Computed values

compound, system, functional, remark, +1/0 CTL relative to the Si0.75Ge0.25 VBM [eV]
an O vacancy with added F near the interface of SiO2 on Si0.75Ge0.25(001) strained to Si, 1.8 Å into the amorphous SiO2 from interface 1, HISS, one site in one model; its depth differs with its charge; the same calculation in HSE06 missed its lab check, 0.71